Computed values

[RS-DDH] RbLiGeF6 (P312), on the lattice of CsLiGeF6: calculated smallest valence-to-conduction band gap at the same k-point = 12.15 eV